Calculated properties

Crystal  Symmetry  Functional  Plasma frequency [eV]  Rms Fermi velocity [×10⁵ m/s]  Resistivity times mean free path [×10⁻¹⁶ Ω m²]  Lowest plasma frequency [eV]  Highest plasma frequency [eV]  Resistivity times mean free path along best axis [×10⁻¹⁶ Ω m²]
tetragonal ScMn2Si2  No. 139  DFT-r2SCAN  3.50  4.22  17.3  3.34  3.80  15.4
orthorhombic Sr3ThTe7  No. 44  r2SCAN+rVV10  1.87  3.80  75.1  0.39  3.07  35.6